DFT results

formula	symmetry	functional	result
cubic Ru4NiPd3P4	#215	r2SCAN	crystallographic density Dx 8.994 g/cm3; mean nearest-neighbor separation 2.366 Å; length of lattice vector a 5.510 Å; avg. distance from Pd to its 4 NNs 2.407 Å; avg. distance from Ni to its 4 NNs 2.324 Å
trigonal CoNi3Pt2	#156	MACE-MPA-0 (machine-learned potential)	Hill shear modulus 76.10 GPa; Hill-averaged Young's modulus 204.5 GPa; single-crystal elastic constant C11 376.7 GPa; single-crystal elastic constant C12 172.8 GPa; single-crystal elastic constant C13 141.8 GPa; single-crystal elastic constant C33 311.0 GPa
cubic CdRhNiIn	#216	HSE06	lowest zone-center optical phonon frequency (negative if imaginary) 130.8 cm⁻¹
tetragonal RuPt2Zn	#119	TM	E_f -0.11 eV atom⁻¹